Simulation summary

| compound | symmetry | case | method | result |
|---|---|---|---|---|
| Ti3N(10-10) | R-3c | 5.9 Å slab | PET-MAD-S 1.6 (machine-learned potential) | surface energy σ 2.61 J m⁻² |
| Mo2Ir5Pt | Amm2 | neutral V(Mo) center (site 1 of 2), vs. pure elements, 32 atoms/cell | r²SCAN+SOC | formation enthalpy 1.88 eV |
| ThIrBi(110) | F-43m | 4.8 Å slab | r2SCAN | surface energy σ 0.99 J m⁻² |
| Ba2TiMnSe6 | P-3m1 | - | LAK | net spin moment 0.30 μB per atom |